Ba5In (P4/mmm) by AM05 (remark: doubtful: it includes the strain energy of another functional's geometry) => enthalpy of formation -0.1 eV per atom
PbSi4C5 (I-4) by LDA (remark: doubtful: it includes the strain energy of another functional's geometry) => enthalpy of formation 0.1 eV per atom
InB3P2As2 (Cm) by PET-OMAD-S (machine-learned potential) => enthalpy of formation 0.0 eV per atom
Pd3Ge (I4/mcm) by vdW-DF-cx (remark: doubtful: it includes the strain energy of another functional's geometry) => enthalpy of formation -0.4 eV per atom
BaLaPt4 (F-43m) by WC (remark: doubtful: it includes the strain energy of another functional's geometry) => enthalpy of formation -0.9 eV per atom
TiPtSi (P-62m) by PBEsol => enthalpy of formation -1.0 eV per atom
ZnIn2O4 (Imma) by PBEsol => enthalpy of formation -1.5 eV per atom
Ru2Al3 (I4/mmm) by MACE-MPA-0 (machine-learned potential) => enthalpy of formation -0.7 eV per atom
Sr3N2 (C2/m) by r²SCAN => enthalpy of formation -0.6 eV per atom [lab value: Sr3N2 (phase not stated): formation enthalpy = -93.4 kcal/mol, or -0.81 eV/atom (298 K)]
CdZn2S3 (R3m) by r²SCAN => enthalpy of formation -0.9 eV per atom
YIr4In (F-43m) by PBEsol => enthalpy of formation -0.4 eV per atom
LiO2Cl (C2/c) by PBEsol+D3 => enthalpy of formation -1.0 eV per atom
In2BP2Sb (P3m1) by PET-OMat-S (machine-learned potential) => enthalpy of formation 0.3 eV per atom
Pt2Rh3Al5 (P4/mmm) by PBEsol => enthalpy of formation -1.0 eV per atom
HfPdTe4 (P-3m1) by PET-OMat-S (machine-learned potential) => enthalpy of formation -0.6 eV per atom
Ag2AuAsSe4 (I-4) by SevenNet-0 (machine-learned potential) => enthalpy of formation -0.1 eV per atom